First-principles data

compound  system  theory  remark  result
GaN  Mg(Ga)-Va(N) pair, charge +2, atom: Mg with 3 N at 1.96 to 1.97 Å, part of the defect  r2SCAN ΔSCF  such values missed their lab check, which had only other elements; the frozen core may make Mg's shifts 10 to 20% too large  Mg 2p XPS chemical shift vs. Mg on the Ga site (q = -1) 2.01 eV; Mg 2p initial-state CLS vs. Mg_Ga (q = -1) 1.99 eV; final-state component of the Mg 2p CLS (vs. Mg_Ga with q = -1) 0.02 eV
Co(CH2CHCH)(CO)3 adsorbed on Co(0001)  -  rev-vdW-DF2  this method missed its lab check  reaction energy to form it from solid cobalt and gaseous CH4, H2O and H2 6.53 eV
amorphous In-Ga-Zn oxide (In:Ga:Zn = 3:1:1)  O atom (neighbours Zn at 1.91 Å (which has 4 O), In at 2.02 Å (6 O), In at 2.03 Å (6 O)), defect-free, quenched sample 1, 1 eV broadening, energy scale calibrated to ZnO's measured peak  LAK with a full core hole on r2SCAN geometries  not checked against measurements; a learned potential made the glass  O K-edge σ_abs at peak 1 of 3 0.86 Mb; X-ray absorption cross-section σ at the 2nd of 3 O K-edge peaks 0.57 Mb; O K-edge absorption cross section at the 3rd of 3 peaks 0.45 Mb
(2×1)-reconstructed Si(100) surface with each dimer capped by one NH2 and one H and all NH2 on the same side of the row  band of the Si-H stretch of SiH bonded to three Si (2 modes per cell) at the reacting site before the step N-H* + MoO2Cl2 → N-MoO2Cl* + HCl, 1.2 nm² supercell  r2SCAN+rVV10  -  intensity-weighted band centre (harmonic) 2126 cm-1; Morse-estimated fundamental ν_01 2044 cm-1; harmonic frequency of the deuterated isotopologue (D replacing H) 1529 cm-1
single W adatom on diamond(111), with one H on each top C atom  -  HSE06//r2SCAN+rVV10  the same calculation in r2SCAN+rVV10 missed its lab check on barriers; a lower site between the capping atoms may have been missed  adatom migration barrier for hopping in the most favourable direction 0.002 eV
(0001) surface of β-Si3N4 with 6.0 OH and 6.0 NH groups per square nanometre  reaction O-H* + RuCpEt(CO)2 → O-Ru(C5H5)(CO)2* + C2H6 (RuCpEt(CO)2 = dicarbonyl(cyclopentadienyl)(ethyl)ruthenium), A = 1.50 nm², P = 10 Pa  transition-state theory on HSE06-D3(BJ)//r2SCAN+rVV10  r2SCAN+rVV10 missed its lab check on sticking probabilities; the slab has a lower form  log10 of the site-normalized net reaction rate in s⁻¹ at 150 °C, with competing channels neglected -8.4; log10 of the site-normalized net reaction rate in s⁻¹ at 250 °C, with competing channels neglected -7.1; log10 of the site-normalized net reaction rate in s⁻¹ at 350 °C, with competing channels neglected -6.1; log10 of the site-normalized net reaction rate in s⁻¹ at 450 °C, with competing channels neglected -5.4
gas-phase ion-pair formation e⁻ + Si(OH)(OEt) → Si(OEt)⁺ + OH⁻ + e⁻  -  ωB97M-V//ωB97X-D3(BJ)  not checked against measurements  thermodynamic threshold energy at 0 K 9.58 eV
a-Al2O3 with a surface OH coverage of 7.2 per nm²  reaction O-H* + MoOF4 → O-MoOF3* + HF at a full inhibitor layer of acetylacetone (enol) (bound by Hacac + OH* → C5H7O2* + H2O; 3.6 per nm²), less one molecule per cell,, 1.11 nm² surface unit cell  r2SCAN+rVV10  not checked against measurements; one patch of a glass that a learned potential made; the slab has a lower form; the top may be a constrained point on the way into the layer  transition-state energy relative to the separated reactants -0.57 eV; E_TS(inhibited) − E_TS(uninhibited), each at its best site 0.75 eV